Simulation summary

Mo$_{4}$WTi$_{5}$Ta$_{2}$ [I4/mmm, no. 139] was studied in LDA (remark: doubtful: it includes the strain energy of another functional's geometry), where its ΔH$_{mix}$ relative to TaW$_{3}$Mo$_{2}$ (P4/mmm) and TaTi$_{3}$Mo$_{2}$ (P4/mmm) equals -0.063 meV atom⁻¹.